tetragonal TlInF3 (#139) by r²SCAN → E_form -2.3 eV per atom